formula & symmetry & case & functional & remark & result \\
\hline
AlCl3 & C2/m & sheet, 4 layers & PBE0@PBE & - & conduction band minimum below the vacuum level 1.65 eV \\
Al2B2N3P & No. 8 & (010) surface plane, 6.7-Å-thick slab & PBEsol & - & mean nearest-neighbour (NN) spacing 1.599 angstrom; film thickness measured between the outermost atomic centers 7.180 angstrom; separation of the closest pair of atoms 1.344 angstrom \\
GeCSi2O8 & No. 143 & - & PBEsol & doubtful: it includes the strain energy of another functional's geometry & formation energy per atom -1.98 eV/atom \\
AlAs & - & germanium substitutional on arsenic, substitution level 1/27 & r²SCAN & - & substitution energy 2.27 eV \\
α-SnO & - & aluminum substitutional on tin, 1-in-16 doping, with -0.75% equibiaxial strain parallel to (001) & r²SCAN & - & average DOS within approximately ±0.4 eV of the Fermi level 0.086 states/eV per atom \\
AsI3 & - & ultrathin sheet & r²SCAN & - & conduction band minimum below the vacuum level 3.85 eV \\
alpha-alane (AlH3) & - & (11-20) surface plane, 8.8-Å-thick slab & r²SCAN & - & conduction band minimum below the vacuum level 4.09 eV \\
Sn3GeSi2N8 & No. 6 & - & PET-OMat-S (machine-learned potential) & - & atomic volume 14.0 Å3/atom \\
InAlO3 & No. 161 & - & PBE & - & C44 84.01 GPa; max. Γ phonon freq. (computed cell) 656.1 1/cm; Poisson's ratio (Voigt–Reuss–Hill average) 0.263; polycrystalline longitudinal elastic wave velocity vl 7.005 km/s; polycrystalline shear wave velocity 3.974 km/s; Debye temperature from elastic wave velocities 599.8 K \\
Ba2AlSb & No. 38 & (010) surface plane, 7.9-Å-thick slab & PBE & - & mean nearest-neighbour (NN) spacing 3.170 angstrom; film thickness measured between the outermost atomic centers 5.096 angstrom; separation of the closest pair of atoms 2.798 angstrom \\
InGaAlP3 & No. 156 & (11-20) surface plane, 4.0-Å-thick slab & PBEsol & - & mean nearest-neighbour (NN) spacing 2.329 angstrom; film thickness measured between the outermost atomic centers 2.686 angstrom; separation of the closest pair of atoms 2.284 angstrom \\
SnGe & No. 166 & (0001) surface plane, film thickness: 14.4 Å, termination: H & PBE & - & surface energy referenced to the bulk and molecular H2 0.422 J m⁻² \\
CoPtNi & No. 10 & (001) surface plane, 19.2-Å-thick slab & PBE & - & vacuum work function 5.02 eV \\
spinel Si3N4 & - & bismuth substitutional on silicon (6-fold site), substitution level 1/12 & PBE & - & length of lattice vector a 7.979 angstrom; average distance from the impurity site to the 6 nearest atoms 2.190 angstrom; per-atom volume change ΔV/V0 7.546 % \\
CaCoNiAs2 & No. 119 & (100) surface plane, 4.0-Å-thick slab & PBEsol & - & mean nearest-neighbour (NN) spacing 2.328 angstrom; film thickness measured between the outermost atomic centers 3.091 angstrom; separation of the closest pair of atoms 2.221 angstrom \\
KMo3Se3 & P63/m & P substituting for Se, 1 in 12 & optB86b-vdW & doubtful: it includes the strain energy of another functional's geometry & substitution energy 0.55 eV \\